DFT results

Task: estimate the DFT (PBEsol) result for a V_Zn× center in Ti3ZnC2 (P63/mmc) (48-atom supercell, referenced to the pure elements).
Answer: formation energy 1.81 eV

Task: estimate the r2SCAN meta-GGA result for a V_Ge× center in Ti2NbGe2 (P4/mbm) (40-atom supercell, referenced to the pure elements).
Answer: formation energy 3.22 eV

Q: What does r²SCAN+D3(BJ)-ATM give for a H_i× center in K2Ca2PAs (P4mm) (24-atom supercell, referenced to the pure elements) (remark: doubtful: it includes the strain energy of another functional's geometry)?
A: The formation energy is 1.20 eV.

Q: What does PET-OMat-S (machine-learned potential) give for a V_Cu× center in CuInAl4O8 (F-43m) (56-atom supercell, referenced to the pure elements)?
A: The formation energy is -0.18 eV.

Task: estimate the r²SCAN+rVV10 result for a Zr_Al× center (site 1 of 2) in PbAl2ZrO6 (R3) (70-atom supercell, referenced to the pure elements).
Answer: formation energy 0.86 eV

Q: What does r2SCAN meta-GGA give for a neutral Ga vacancy (10-fold site) in BaIr2PdGa4 (R-3m) (32-atom cell, from the pure elements)?
A: The formation energy is 1.49 eV.

Task: estimate the mBEEF result for a neutral Ni vacancy in Ti2NiAl (P4/mmm) (32-atom cell, from the pure elements) (remark: doubtful: it includes the strain energy of another functional's geometry).
Answer: formation energy 1.77 eV

Task: estimate the r2SCAN meta-GGA result for a Cu_Se× center (next to 2 Cu and 2 Pd) in PdCu2Se4 (Imma) (28-atom supercell, referenced to the pure elements).
Answer: formation energy 1.55 eV

Task: estimate the mBEEF result for a V_S× center in Sc3Sb2S (P-3m1) (24-atom supercell, referenced to the pure elements) (remark: doubtful: it includes the strain energy of another functional's geometry).
Answer: formation energy 4.56 eV

Task: estimate the PET-OMat-S (machine-learned potential) result for a V_Ni× center in FeCoNi2 (P4/mmm) (32-atom supercell, referenced to the pure elements).
Answer: formation energy 1.97 eV

Task: estimate the r2SCAN meta-GGA result for a V_Ir× center in Ru4Ir4Co (I4/mmm) (27-atom supercell, referenced to the pure elements).
Answer: formation energy 2.07 eV

Task: estimate the r2SCAN meta-GGA result for a V_Rh× center in LaYRh2Ge4 (C2/m) (32-atom supercell, referenced to the pure elements).
Answer: formation energy 2.52 eV

Task: estimate the BEEF-vdW result for a neutral Au interstitial in Ba2Au3Zn4Ge (P-4m2) (30-atom cell, from the pure elements) (remark: doubtful: it includes the strain energy of another functional's geometry).
Answer: formation energy 1.51 eV

Q: What does mBEEF give for a V_W× center in HfW2Fe9 (R-3m) (36-atom supercell, referenced to the pure elements) (remark: doubtful: it includes the strain energy of another functional's geometry)?
A: The formation energy is 2.66 eV.

Q: What does r2SCAN meta-GGA give for a V_Ba× center in Ba4BiP (P4/mmm) (24-atom supercell, referenced to the pure elements)?
A: The formation energy is 0.71 eV.

Task: estimate the BEEF-vdW result for a V_C× center (site 1 of 3) in ordered Ta0.2Nb0.8C (R-3m) (40-atom supercell, referenced to the pure elements) (remark: doubtful: it includes the strain energy of another functional's geometry).
Answer: formation energy 0.30 eV

Task: estimate the HSE06 hybrid DFT result for a Ti_Ir× center in HfTiIr4Zn2 (P4/mmm) (32-atom supercell, referenced to the pure elements) (remark: doubtful: it includes the strain energy of another functional's geometry).
Answer: formation energy 2.11 eV

Task: estimate the MS2 result for an Al_As× center (site 5 of 6) in Ga2AlAs3 (P3m1) (36-atom supercell, referenced to the pure elements) (remark: doubtful: it includes the strain energy of another functional's geometry).
Answer: formation energy 2.70 eV

Q: What does r²SCAN+rVV10 give for a neutral Sr vacancy in SrY3Zn4 (P4/mmm) (32-atom cell, from the pure elements)?
A: The formation energy is 1.94 eV.

Q: What does rev-vdW-DF2 give for a C_i× center in SrMoNiP2 (I-4m2) (25-atom supercell, referenced to the pure elements) (remark: doubtful: it includes the strain energy of another functional's geometry)?
A: The formation energy is 1.13 eV.

Q: What does r2SCAN meta-GGA give for a Ge_As× center (5-fold site) in Sr2Cu4GeAs3 (P-4m2) (30-atom supercell, referenced to the pure elements)?
A: The formation energy is 0.95 eV.

Q: What does r²SCAN+D3(BJ)-ATM give for a B_i× center in MoIr6Rh (P-6m2) (24-atom supercell, referenced to the pure elements)?
A: The formation energy is 1.52 eV.

Q: What does r²SCAN+SOC give for a neutral Pd vacancy (site 3 of 3) in Ba2ScPd4Sn3 (P-4m2) (30-atom cell, from the pure elements) (remark: doubtful: it includes the strain energy of another functional's geometry)?
A: The formation energy is 1.86 eV.

Q: What does r2SCAN meta-GGA give for a neutral Ca vacancy in KCaBr3 (R-3) (30-atom cell, from the pure elements)?
A: The formation energy is 9.38 eV.

Task: estimate the WC result for a H_i× center in PdPtSb2 (P-3m1) (36-atom supercell, referenced to the pure elements) (remark: doubtful: it includes the strain energy of another functional's geometry).
Answer: formation energy 0.81 eV

Q: What does MACE-MPA-0 (machine-learned potential) give for a neutral Ag-on-Ni antisite (site 3 of 3) in PtNi6AgAl8 (Cmmm) (32-atom cell, from the pure elements)?
A: The formation energy is 1.74 eV.

Q: What does SevenNet-l3i5 (machine-learned potential) give for a V_As× center (8-fold site) in CsMg4As3 (P4/mmm) (32-atom supercell, referenced to the pure elements)?
A: The formation energy is 2.71 eV.

Task: estimate the HSE06 hybrid DFT result for a neutral Zr interstitial in Zr2Zn3 (P4/mbm) (30-atom cell, Zr-rich) (remark: doubtful: it includes the strain energy of another functional's geometry).
Answer: formation energy 1.76 eV

Q: What does rMS-RPBEl give for neutral vanadium on the aluminum site (site 2 of 2) in V12Al3Ge (Pmmm) (32-atom supercell, referenced to the pure elements) (remark: doubtful: it includes the strain energy of another functional's geometry)?
A: The formation energy is 0.17 eV.

Q: What does DFT (PBEsol) give for an Ag_Al× center (site 2 of 3) in Ba2Ag3Al4Sn (P-4m2) (30-atom supercell, referenced to the pure elements) (remark: doubtful: it relaxed to a cell whose proportions differ from the given one's by over 8%)?
A: The formation energy is 0.36 eV.

Q: What does DFT (PBEsol) give for a V_Cu× center (site 4 of 4) in Cu9ZnGa2 (P4/mmm) (48-atom supercell, referenced to the pure elements)?
A: The formation energy is 0.93 eV.

Q: What does optPBE-vdW give for a V_Cd× center in CdSn2Te3 (I4/mmm) (30-atom supercell, referenced to the pure elements) (remark: doubtful: it includes the strain energy of another functional's geometry)?
A: The formation energy is 0.66 eV.